At the PET-MAD-S 1.6 (machine-learned potential) level, AlVO4 (#12) shows a Hill shear modulus of 82.76 GPa, a Hill Young's modulus E_H of 212.2 GPa, a VRH Poisson's ratio of 0.282, a longitudinal sound speed in the polycrystalline material of 8.591 km/s, a S-wave velocity of the polycrystalline material of 4.733 km/s and a Debye temperature from elastic constants of 714.2 K.

At the PET-MAD-S 1.6 (machine-learned potential) level, FrK2F3 (#164) shows a Hill shear modulus of 13.17 GPa, a Hill Young's modulus E_H of 34.49 GPa, a c11 of 48.05 GPa, a c12 of 19.27 GPa, a c13 of 24.19 GPa and a c33 of 40.28 GPa.

At the PET-MAD-S 1.6 (machine-learned potential) level, FrRbK2Br2Cl2 (#10) shows a Hill shear modulus of 8.33 GPa, a Hill Young's modulus E_H of 20.98 GPa, a maximum zone-centre vibrational frequency of the computational cell of 140.4 1/cm, a formation energy referenced to the P2/m phases of FrRbK2Cl4 and FrRbK2Br4 of 2.644 meV/atom, a VRH Poisson's ratio of 0.259 and a longitudinal sound speed in the polycrystalline material of 2.785 km/s.

At the DFT-PBEsol level, MgBeSn2As4 (#82) shows a Hill shear modulus of 29.37 GPa, a Hill Young's modulus E_H of 75.55 GPa, a c11 of 81.90 GPa, a c12 of 46.68 GPa, a c13 of 45.40 GPa and a c33 of 92.04 GPa.

At the PET-MAD-S 1.6+D3(BJ) (machine-learned potential) level, Mg3ZnHgSTe4 (Cm) shows a Hill shear modulus of 13.97 GPa, a Hill Young's modulus E_H of 37.61 GPa, a maximum zone-centre vibrational frequency of the computational cell of 377.1 1/cm, a VRH Poisson's ratio of 0.346, a longitudinal sound speed in the polycrystalline material of 3.509 km/s and a S-wave velocity of the polycrystalline material of 1.700 km/s.

According to PET-MAD-S 1.6 (machine-learned potential), SrMgPd2 (R-3m) has a Hill shear modulus of 25.22 GPa, a Hill Young's modulus E_H of 64.56 GPa, a c11 of 97.72 GPa, a c12 of 38.86 GPa, a c13 of 25.00 GPa and a c33 of 74.36 GPa.

At the DFT-PBEsol level, Pb5CdS6 (#12) shows a Hill shear modulus of 28.23 GPa, a Hill Young's modulus E_H of 73.30 GPa, a VRH Poisson's ratio of 0.298, a longitudinal sound speed in the polycrystalline material of 3.617 km/s and a S-wave velocity of the polycrystalline material of 1.939 km/s.

At the EAM (force field) level, Co2PdNi6 (#12) shows a Hill shear modulus of 69.09 GPa, a Hill Young's modulus E_H of 183.0 GPa, a VRH Poisson's ratio of 0.325, a longitudinal sound speed in the polycrystalline material of 5.351 km/s, a S-wave velocity of the polycrystalline material of 2.728 km/s and a Debye temperature from elastic constants of 403.7 K.